| compound | space group | theory | hole effective mass (harmonic mean over directions) [mₑ] |
|---|---|---|---|
| PbSnO3 (lead metastannate) | Amm2, #38 | LDA | 0.954 |